Calculated properties

When the gas-phase dissociative ionization e⁻ + Mn(OH)(acac) → Mn(OH)⁺ + acac + 2 e⁻ (acac: acetylacetonato) is calculated with B2GP-PLYP-D3(BJ)//ωB97X-D3(BJ) (remark: not checked against measurements), the reaction threshold energy from thermochemistry at 0 K is 12.03 eV. We ran B2GP-PLYP-D3(BJ)//ωB97X-D3(BJ) on the gas-phase dissociative ionization e⁻ + Ta(NtBu)(NMe2)2 → Ta(NtBu)(NMe2) + NMe2⁺ (rearranged) + 2 e⁻ (remark: not checked against measurements) and found that its reaction threshold energy from thermochemistry at 0 K is 9.69 eV. We ran CCSD(T)//ωB97X-D3(BJ) on the gas-phase dissociative electron attachment e⁻ + AlCl3(thf) → AlCl3⁻ + THF (thf: tetrahydrofuran) (remark: not checked against measurements) and found that its reaction threshold energy from thermochemistry at 0 K is 0.30 eV. We ran B2GP-PLYP-D3(BJ)//ωB97X-D3(BJ) on the gas-phase dissociative electron attachment e⁻ + Nb(O)H(OiPr)2 → NbH(OiPr)2⁻ + O (remark: not checked against measurements; a ground state's spin is unsure; spin-contaminated; an electronic state is unsure) and found that its reaction threshold energy from thermochemistry at 0 K is 7.88 eV. We ran PBE0-D3(BJ)//ωB97X-D3(BJ) on the gas-phase dissociative ionization e⁻ + Nb(iPr)F4 → NbF4 + iPr⁺ + 2 e⁻ (remark: not checked against measurements) and found that its reaction threshold energy from thermochemistry at 0 K is 9.39 eV. We ran PBE0-D3(BJ)//ωB97X-D3(BJ) on gas-phase DEA of GeF(hmds) with loss of a neutral bis(trimethylsilyl)aminyl radical to give GeF⁻ (hmds: bis(trimethylsilyl)amido) (remark: not checked against measurements) and found that its reaction threshold energy from thermochemistry at 0 K is 2.90 eV. When the gas-phase ion-pair formation e⁻ + GeCl3(hfac) → GeCl3⁺ + hfac⁻ + e⁻ (hfac: hexafluoroacetylacetonato) is calculated with r2SCAN-D4//ωB97X-D3(BJ) (remark: not checked against measurements), the reaction threshold energy from thermochemistry at 0 K is 7.30 eV. When the EI fragmentation Cr(C6H6)(CO)3 + e⁻ → [C6H6]⁺ + Cr(CO)3 + 2e⁻ (gas phase) is calculated with ωB97M-V//ωB97X-D3(BJ) (remark: not checked against measurements; the double hybrid and the other functionals disagree; a ground state's spin is unsure), the reaction threshold energy from thermochemistry at 0 K is 11.76 eV. When the gas-phase dissociative electron attachment e⁻ + V(OH)(OEt)3 → V(OH)(OEt)2 + OEt⁻ is calculated with PBE0-D3(BJ)//ωB97X-D3(BJ) (remark: not checked against measurements), the reaction threshold energy from thermochemistry at 0 K is 1.85 eV. We ran r2SCAN-D4//ωB97X-D3(BJ) on the gas-phase ion-pair formation e⁻ + Ti(GeH3)(NMe2)3 → Ti(GeH3)(NMe2)2⁻ + NMe2⁺ (rearranged) + e⁻ (remark: not checked against measurements) and found that its reaction threshold energy from thermochemistry at 0 K is 8.71 eV. When the gas-phase dissociative ionization e⁻ + Co(CO)(NO)(N2) → Co(CO)(N2)⁺ + NO + 2 e⁻ is calculated with CCSD(T)//ωB97X-D3(BJ) (remark: not checked against measurements; a large triples correction), the reaction threshold energy from thermochemistry at 0 K is 8.61 eV. When the gas-phase dissociative ionization e⁻ + Hf(SiH3)(NMe2)3 → Hf(SiH3)(NMe2)2⁺ + NMe2 + 2 e⁻ is calculated with ωB97M-V//ωB97X-D3(BJ) (remark: not checked against measurements), the reaction threshold energy from thermochemistry at 0 K is 10.13 eV. When the gas-phase dissociative ionization e⁻ + VH(NHMe)3 → V(NHMe)3⁺ + H + 2 e⁻ is calculated with B2GP-PLYP-D3(BJ)//ωB97X-D3(BJ) (remark: not checked against measurements), the reaction threshold energy from thermochemistry at 0 K is 8.44 eV. We ran r2SCAN-D4//ωB97X-D3(BJ) on the gas-phase dissociative ionization e⁻ + SiMe2(NMe2) → SiMe2 + NMe2⁺ (rearranged) + 2 e⁻ (remark: not checked against measurements) and found that its reaction threshold energy from thermochemistry at 0 K is 8.97 eV. When the gas-phase dissociative electron attachment e⁻ + Cr(CO)4(NCMe) → Cr(CO)3(NCMe)⁻ + CO (NCMe: acetonitrile) is calculated with ωB97M-V//ωB97X-D3(BJ) (remark: not checked against measurements; the double hybrid and the other functionals disagree), the reaction threshold energy from thermochemistry at 0 K is -0.31 eV. We ran CCSD(T)//ωB97X-D3(BJ) on the gas-phase dissociative electron attachment e⁻ + Al(CH2tBu)Cl2 → AlCl2 + CH2tBu⁻ (remark: not checked against measurements) and found that its reaction threshold energy from thermochemistry at 0 K is 3.31 eV.